Simulation summary

Calculations on an O atom (neighbours In at 2.09 Å (which has 6 O), In at 2.09 Å (6 O), In at 2.13 Å (6 O)) in non-crystalline In-Zn oxide of metal composition In:Zn = 5:1 (non-defective cell, melt-quench realization 1, spectrum broadened by 1 eV, photon energies calibrated using the experimental ZnO peak) with r²SCAN with half a core hole (remark: not checked against measurements; a learned potential made the glass) yield an O K-edge XANES peak height (absolute cross section, peak 1 of 3) of 0.94 Mb, an O K-edge absorption cross section at the 2nd of 3 peaks of 1.01 Mb and a σ_peak (O K-edge XAS, peak 3 of 3) of 0.90 Mb.
Calculations on Al on Si's site next to F on O's site in ZrSiO4 in I41/amd (in its lowest form at each charge) with DD-r²SCAN (remark: the supercell may bias an open shell's anisotropy; not checked against measurements) yield a formation energy shift per percent of tensile biaxial (001) strain, q = +1, at EF = EV of -54 meV/%, a rate of change of the formation energy with uniaxial-stress tensile strain along [100], q = +1, Fermi energy at the valence band edge, lowest value over orientations of -34 meV/% and a formation energy change per unit tensile strain under [100] uniaxial stress, highest value over orientations, q = +1, EF at the valence band maximum of -17 meV/%.